Simulation summary

r²SCAN+rVV10 gives the hexagonal AlN(0001)A/orthorhombic InS(101) interface a work of separation of 2.48 J/m², a shortest distance across of 2.16 Å and an interface dipole of -1.47 eV. r²SCAN+rVV10 predicts that the hexagonal Ho(0001)/tetragonal W5Si3(110) interface has a work of separation of 3.65 J/m², a shortest distance across of 2.83 Å and a contact potential of -1.33 eV. r²SCAN+rVV10 predicts that R-3m Pt3Te4(0001) on C2/m MnPS3(001) (remark: this method failed a lab check: work of separation) has a work of separation of 0.28 J/m². r²SCAN+rVV10 gives the ε-ZnO2H2(010)/trigonal HfSe2(0001) interface a work of separation of 0.30 J/m², a shortest distance across of 2.66 Å and an interface dipole of 0.68 eV.